DFT results

When Li1 S6 Ti3 (space group P-3m1) is calculated with DFT-PBE (remark: doubtful), the near-Fermi-level density of states (DOS, window half-width ≈ 0.4 eV) is 0.350 states/eV per atom.

We ran DFT-PBE on zinc-blende GeC (space group F-43m) and found that its longitudinal sound velocity v$_{l}$ (polycrystalline) is 8.065 km s⁻¹, its transverse sound velocity v$_{t}$ of the polycrystalline aggregate is 5.057 km s⁻¹ and its Debye temperature from elastic constants is 718.2 K.

When a neutral vacancy on the Na sublattice (VNa) in ilmenite sodium antimonate (calculated in a cell of 40 atoms) is calculated with DFT-PBEsol, the cell spin magnetic moment is 0.999 μB and the maximum spin magnetic moment on a single atom is 0.085 μB.

When the (111) surface plane of cerium hexaboride (space group Pm-3m) (thickness t = 7.1 Å) is calculated with DFT-PBEsol, the mean nearest-neighbour distance is 1.798 Å, the film thickness measured between the outermost atomic centers is 5.496 Å and the min. internuclear distance is 1.613 Å.